Calculated properties

[r2SCAN+rVV10] Bi₃Pt (space group P2₁/m): mean Bader charge (Pt) = -0.91 e, mean Bader charge (Bi) = 0.30 e